silicon [Fd-3m, no. 227], La interstitial at the 30° Shockley partial dislocation, Burgers vector 1/6⟨112⟩, line along ⟨110⟩, glide plane (111), core structure: glide set, with its core atoms paired along the line, one defect per 15.4 Å of line / r2SCAN (remark: this method missed its lab check) / segregation energy to the dislocation for charge state +1, sign chosen so that positive means attraction 3.54 eV
bare α-Al2O3(0001), C atom (in C3H9Si; bonded to 3 H and Si; C-Si 1.85 Å; one of 2 alike) of the adsorbed product of the step SiMe3Cl → SiMe3* + Cl*, coverage 0.73 per nm² / HSE06 ΔSCF on r2SCAN+rVV10 geometries (remark: its lab check passed, but had no case like this; the product may have lower forms) / C 1s binding energy (referenced to the vacuum level of the adsorbate-free surface, calibrated to one measured line) 288.35 eV
bare TiN(100), WCl5 adsorbed on a full inhibitor layer of bis(dimethylamino)dimethylsilane (bound by SiMe2(NMe2)2 → SiC4H12N* + C2H6N*; 1.1 per nm²), less one molecule per cell,, 1.78 nm² cell / transition-state theory on r2SCAN+rVV10 (remark: not checked against measurements; its electronic state is in doubt; with estimated vibrations) / E_a(molecular desorption, 400 °C) in the Arrhenius rate law 6.00 eV / log10 of the frequency factor for molecular desorption in s⁻¹ at 400 °C 19.6 / log10 of the molecular desorption rate constant in s⁻¹ at 250 °C -38.3 / log10 of the molecular desorption rate constant in s⁻¹ at 400 °C -25.4 / log10 of the molecular desorption rate constant in s⁻¹ at 550 °C -17.2
organosilicate glass (SiCOH) with 25% of the bridging O atoms replaced by CH2 (Si32C16O48H32 supercell), reaction Si-O + HBr → Si-Br + H-O of one molecule with one Si-O bond, one bond selected for low E_product, r = 1.62 Å, θ(Si–O–Si) = 131°, nearest neighbors of attacked Si: 4 O, of leaving O: 2 Si / PBE0-D3(BJ) on r2SCAN+rVV10 geometries (remark: the glass is a bond-switching model; the highest of 2 saddles) / calculated E_g (Γ point, TS) 5.89 eV